{"formula": "interstitial-type H defect near the interface of an orthorhombic Hf0.5Zr0.5O2(100) layer on non-crystalline SiO2", "case": "0.9 Å into the amorphous SiO2 from interface 1, bonded to 1 O at charge +1, bonded to 1 Si at charge -1", "xc": "HSE06 hybrid DFT", "remark": "one site in one model; shallow levels aren't counted", "most stable charge state for E_F at the valence band maximum of orthorhombic Hf0.5Zr0.5O2 [e]": 1, "stable charge state with the Fermi level at the CBM of orthorhombic Hf0.5Zr0.5O2 [e]": -1}